Computed values

[DFT-PBEsol] LaAuGaAl₂ in Imm2, orthorhombic: DOS within ~0.2 eV of EF = 0.258 states/eV per atom, VRH shear modulus G = 47.01 GPa, Young's modulus (Voigt–Reuss–Hill average) = 120.5 GPa, direction-averaged Drude plasma frequency = 4.112 eV, orientation-averaged ρλ product = 21.92 10⁻¹⁶ Ω m², Voigt-Reuss-Hill Poisson ratio ν_VRH = 0.282
[HISS] WMoTiC3 in P-6: minimum optical phonon frequency ω_min at the Γ point (imaginary modes negative) = 152.0 cm-1